Simulation summary

YSc₂AlN₄ (yttrium scandium aluminum nitride) [Cm, no. 8], +1.5% isotropic strain within the (100) plane by DFT (LDA) (remark: doubtful: the gap is so narrow that the bands may be inverted) -> harmonic average of the effective mass of holes over crystal directions 0.446 mₑ
ZrSnO4 [C2], on the lattice of GeSnO4 by DFT-PBEsol (remark: doubtful) -> harmonic average of the effective mass of holes over crystal directions 6.137 mₑ
NaLiNb₂O₆ (sodium lithium niobium oxide) [R3, no. 146], +3.6% isotropic strain within the (0001) plane by DFT-PBEsol (remark: doubtful) -> harmonic average of the effective mass of holes over crystal directions 2.940 mₑ
BaCaMg₄P₄ (barium calcium magnesium phosphide) [P2/m, no. 10], +3% isotropic strain within the (100) plane by PBE+D3 -> harmonic average of the effective mass of holes over crystal directions 0.320 mₑ